the gas-phase dissociative ionization e⁻ + AlCl(PH3) → AlCl + PH3⁺ + 2 e⁻ / r²SCAN-D4//ωB97X-D3(BJ) (remark: not checked against measurements) / thermodynamic threshold energy at 0 K: 9.81 eV